DFT results

| formula | space group | case | method | remark | result |
|---|---|---|---|---|---|
| intermetallic AuCuSn2 | P-3m1 | - | PET-OMat-S (machine-learned potential) | without LO-TO splitting | highest zone-center phonon frequency 201 cm⁻¹ |
| platinum gold tin germanide PtAuSnGe7 | P1 | - | PBEsol | - | density 8.990 g/cm³; mean distance to the nearest neighbour 2.615 Å; lattice constant a 5.927 Å; lattice constant b 6.010 Å; lattice constant c 6.062 Å; mean distance from Sn to its 4 nearest neighbours 2.790 Å |
| HfSnO4 | Cmmm | (010) surface, 6.8 Å film | PBEsol | - | ionization potential 7.6 eV |
| intermetallic Fe2Co2PtNi (010) | Amm2 | film thickness 3.6 Å | PET-OMat-S (machine-learned potential) | - | surface energy 2.3 J/m² |
| Sn2Si2Ge3C | Fmm2 | - | MACE-MPA-0 (machine-learned potential) | - | volume 21 Å³ per atom |
| ordered Sc0.5In0.5N | R-3m | substitutional Mg impurity at the In site, +1.6% (0001) biaxial strain ({111} of the parent cubic lattice), 1 out of 7 replaced | r2SCAN | - | substitution energy -0.8 eV |
| Ni2ZnGa | - | (110) film, about 8 Å thick | PBE | - | work function 4.7 eV |
| intermetallic CoRhAl2 (110) | P4/mmm | film thickness 6.2 Å | r2SCAN+rVV10 | - | density of states within about 0.2 eV of the Fermi level 0.355 states/eV per atom; spin polarisation near the Fermi level -16.07 %; largest spin moment on one atom 1.080 μB |
| low cristobalite (silica) | - | neutral native O interstitial, 24-atom simulation cell, O-rich chemical potentials | LDA | doubtful: it includes the strain energy of another functional's geometry | formation energy 1.5 eV |
| cesium cadmium arsenide CsCd4As3 | R-3m | (11-20) facet, film thickness 6.7 Å | r2SCAN | - | electron affinity 3.8 eV |
| scandium gallium aluminum nitride ScGaAlN3 | Imm2 | (010) facet, film thickness 8.8 Å | LDA | - | calculated smallest direct gap 1.822 eV |
| ScGeSbTe4 | F222 | - | PET-OMat-S (machine-learned potential) | - | volume 31 Å³ per atom |